Formula & Symmetry & System & Method & Result & lab value \\
\hline
K2Hg2NiBr8 & C2/m & - & DFT-HSE06 & theoretical minimum vertical gap between the valence and conduction bands 2.74 eV; theoretical band gap including spin-orbit coupling 2.73 eV & - \\
B19 WIr & Pmma, #51 & (011) surface plane & DFT-r2SCAN & surface energy per unit area 3.09 J m⁻² & - \\
hexagonal La2O3 & P-3m1 & (01-11) surface & DFT-r2SCAN & VBM depth below vacuum 5.01 eV & - \\
CsPI$_{3}$ & P2$_{1}$/c, #14 & - & r2SCAN+rVV10 & ρ$_{calc}$ 4.29 g/cm³; energy relative to competing phases 77 meV per atom; cohesive energy 2.45 eV/atom & - \\
Zr3TlN & Pm-3m & no spin & DFT-r2SCAN & theoretical band gap 0.00 eV & - \\
AgCd$_{2}$AlTe$_{4}$ & I$\bar{4}$, #82 & (102) surface plane & r2SCAN+rVV10 & surface energy per unit area 0.41 J m⁻² & - \\
Sc$_{3}$SiN$_{2}$ & P6$_{3}$/mmc, #194 & (10$\bar{1}$2) surface plane & DFT-PBEsol & surface energy per unit area 1.86 J m⁻² & - \\
KBiW$_{2}$O$_{8}$ & C2/c, #15 & - & DFT-HSE06 & heat of formation -1.99 eV/atom & - \\
AuO & F$\bar{4}$3m, #216 & - & DFT-r2SCAN & ρ$_{calc}$ 10.97 g/cm³; cohesive energy 2.49 eV/atom; total density of states (TDOS) at E$_{F}$ 1.088 per eV per atom & - \\
AgPS$_{3}$ & C2/m, #12 & point defect Pd$_\text{Ag}$ & the study of a defect (r2SCAN+rVV10, against HSE06's band edges) & defect formation energy (DFE) with E$_{F}$ at the center of the band gap, under defect-favoring growth conditions 1.21 eV & - \\
NdAsTe & Pnma, #62 & - & r2SCAN+rVV10 & heat of formation -1.45 eV/atom & - \\
AlI$_{3}$Cl$_{6}$ & C2/c, #15 & (111) surface plane & r2SCAN+rVV10 & surface energy per unit area 0.15 J m⁻² & - \\
Ti2NbC2 & C2/c & - & DFT-r2SCAN & heat of formation -0.78 eV/atom & - \\
MoS$_{2}$ & P6$_{3}$/mmc, #194 & - & DFT-r2SCAN & shear modulus μ 29 GPa; E 71 GPa & Young's modulus 200 GPa (bulk, approximate) \\
zeta-Ta4C3 & R-3m & (10-14) surface & DFT-r2SCAN & surface energy per unit area 2.74 J m⁻² & - \\
Li$_{8}$Hg & I4/mmm, #139 & - & DFT-r2SCAN & shear modulus μ 8 GPa; E 20 GPa & - \\